We ran DFT (r2SCAN) on NaCaPd2Si in C2 and found that its formation energy is -0.62 eV/atom.

When NaNi5Ge3 in Cmcm is calculated with DFT (r2SCAN), the formation energy is -0.24 eV/atom.